Simulation summary

cubic TiCoNiZn (F4̄3m)
functional: MVS
density of states within about 0.4 eV of the Fermi level: 0.732 states/eV per atom

tetragonal CuAl₂O₄ (I4₁/amd)
functional: LDA+SOC
density of states within about 0.4 eV of the Fermi level: 0.529 states/eV per atom
largest spin moment on one atom: 0.616 μB
largest orbital moment on one atom, in size: 0.136 μB

rhombohedral TiTa₂NbMo₄ (R3̄m), neutral titanium antisite on the tantalum site (Ti_{Ta}), 32-atom simulation cell
functional: HSE06
density of states within about 0.4 eV of the Fermi level: 0.890 states/eV per atom

tetragonal La₂Au₂Ga (P4/mbm)
functional: r2SCAN+SOC
density of states within about 0.4 eV of the Fermi level: 0.650 states/eV per atom

rhombohedral Sn₂Si₇C (R3m), nitrogen dopant on a carbon site (N_{C}), 1 of 4 replaced
functional: GGA-PBEsol
density of states within about 0.4 eV of the Fermi level: 0.165 states/eV per atom

rhombohedral ordered In₀.₅Ga₀.₅As (R3̄m)
functional: MS1
density of states within about 0.4 eV of the Fermi level: 0.489 states/eV per atom

cubic Hf₄Ta₄Mn₃Ru₅ (P4̄3m)
functional: HSE06
density of states within about 0.4 eV of the Fermi level: 0.200 states/eV per atom

tetragonal TaVCr₄Mo₂ (P4̄m2)
functional: optPBE-vdW
density of states within about 0.4 eV of the Fermi level: 0.655 states/eV per atom